Simulation summary

formula, system, theory, remark, result
clean W(110), "MoO2Cl2 adsorbed on a full inhibitor layer of aniline (bound by aniline → C6H6N* + ½ H2; 2.0 per nm²), less one molecule per cell,, cell footprint 1.48 nm²", transition-state theory on rev-vdW-DF2//r2SCAN+rVV10, not checked against measurements; with estimated vibrations, Arrhenius Ea for molecular desorption at 400 °C 4.37 eV; log10 k_des (k_des in s⁻¹) for desorption of the intact molecule at 250 °C -24.1; log10 k_des (k_des in s⁻¹) for desorption of the intact molecule at 400 °C -14.7; log10 k_des (k_des in s⁻¹) for desorption of the intact molecule at 550 °C -8.7
"amorphous Si₃N₄ film surface with NH₂ and NH site densities of 4.3 and 4.3 nm⁻², respectively", "WOCl4 adsorbed, cell footprint 1.16 nm²", transition-state theory on ωB97M-V//r2SCAN+rVV10, not checked against measurements; includes a surface proton's move; one patch of a glass that a learned potential made; the slab has a lower form, Arrhenius Ea for molecular desorption at 250 °C 1.95 eV; log10 k_des (k_des in s⁻¹) for desorption of the intact molecule at 150 °C -4.7; log10 k_des (k_des in s⁻¹) for desorption of the intact molecule at 250 °C -0.2; log10 k_des (k_des in s⁻¹) for desorption of the intact molecule at 350 °C 2.8; log10 k_des (k_des in s⁻¹) for desorption of the intact molecule at 450 °C 4.9
amorphous SiO₂ surface with an OH density of 4.1 nm⁻², "bis(tert-butylimido)bis(dimethylamido)molybdenum adsorbed on a full inhibitor layer of butylphosphonic acid (bound by BuPO3H2 + OH* → PC4H10O3* + H2O; 3.4 per nm²), less one molecule per cell,, cell footprint 1.45 nm²", transition-state theory on r2SCAN+rVV10, not checked against measurements; one patch of a glass that a learned potential made; the slab has a lower form; with estimated vibrations, "Arrhenius Ea for molecular desorption at 250 °C 0.89 eV; log10 A (s⁻¹), molecular desorption, 250 °C 19.7; log10 k_des (k_des in s⁻¹) for desorption of the intact molecule at 150 °C 9.1; log10 k_des (k_des in s⁻¹) for desorption of the intact molecule at 250 °C 11.1; log10 k_des (k_des in s⁻¹) for desorption of the intact molecule at 350 °C 12.5"
amorphous HfO₂ surface with an OH density of 6.7 nm⁻², "dimethylbis(methylcyclopentadienyl)hafnium adsorbed on a full inhibitor layer of bis(dimethylamino)dimethylsilane (bound by SiMe2(NMe2)2 + H* → SiC4H12N* + C2H7N; 1.7 per nm²), less one molecule per cell,, cell footprint 1.19 nm²", transition-state theory on optB88-vdW//r2SCAN+rVV10, not checked against measurements; one patch of a glass that a learned potential made; with estimated vibrations, Arrhenius Ea for molecular desorption at 250 °C 1.45 eV; log10 k_des (k_des in s⁻¹) for desorption of the intact molecule at 150 °C 1.1; log10 k_des (k_des in s⁻¹) for desorption of the intact molecule at 250 °C 4.4; log10 k_des (k_des in s⁻¹) for desorption of the intact molecule at 350 °C 6.6
amorphous Al₂O₃ surface with an OH density of 7.2 nm⁻², "dicarbonyl(cyclopentadienyl)cobalt adsorbed, cell footprint 1.11 nm²", transition-state theory on r2SCAN+rVV10, not checked against measurements; includes a surface proton's move; one patch of a glass that a learned potential made; the slab has a lower form, "Arrhenius Ea for molecular desorption at 250 °C 0.81 eV; log10 A (s⁻¹), molecular desorption, 250 °C 18.0; log10 k_des (k_des in s⁻¹) for desorption of the intact molecule at 150 °C 8.4; log10 k_des (k_des in s⁻¹) for desorption of the intact molecule at 250 °C 10.3; log10 k_des (k_des in s⁻¹) for desorption of the intact molecule at 350 °C 11.5; log10 k_des (k_des in s⁻¹) for desorption of the intact molecule at 450 °C 12.4"
clean Ru(0001), "tetrakis(ethylmethylamido)hafnium adsorbed on a full inhibitor layer of aniline (bound by aniline → C6H6N* + ½ H2; 1.9 per nm²), cell footprint 1.57 nm²", transition-state theory on r2SCAN+rVV10, not checked against measurements; with estimated vibrations, "Arrhenius Ea for molecular desorption at 250 °C 1.08 eV; log10 A (s⁻¹), molecular desorption, 250 °C 20.4; log10 k_des (k_des in s⁻¹) for desorption of the intact molecule at 150 °C 7.5; log10 k_des (k_des in s⁻¹) for desorption of the intact molecule at 250 °C 10.0; log10 k_des (k_des in s⁻¹) for desorption of the intact molecule at 350 °C 11.7"
clean Pt(111), "MoO2Cl2 adsorbed, cell footprint 1.07 nm²", transition-state theory on r2SCAN+rVV10, its electronic state is in doubt; the adsorbed molecule has a nearly broken bond, "Arrhenius Ea for molecular desorption at 250 °C 1.61 eV; log10 A (s⁻¹), molecular desorption, 250 °C 17.6; log10 k_des (k_des in s⁻¹) for desorption of the intact molecule at 150 °C -1.6; log10 k_des (k_des in s⁻¹) for desorption of the intact molecule at 250 °C 2.1; log10 k_des (k_des in s⁻¹) for desorption of the intact molecule at 350 °C 4.6; log10 k_des (k_des in s⁻¹) for desorption of the intact molecule at 450 °C 6.3"
clean Cu(111), "RuO4 adsorbed on a full inhibitor layer of HCOOH (bound by HCOOH → CHO2* + ½ H2; 6.7 per nm²), less one molecule per cell,, cell footprint 1.48 nm²", transition-state theory on optB88-vdW//r2SCAN+rVV10, not checked against measurements; with estimated vibrations, Arrhenius Ea for molecular desorption at 250 °C 1.90 eV; log10 k_des (k_des in s⁻¹) for desorption of the intact molecule at 150 °C -5.7; log10 k_des (k_des in s⁻¹) for desorption of the intact molecule at 250 °C -1.3; log10 k_des (k_des in s⁻¹) for desorption of the intact molecule at 350 °C 1.6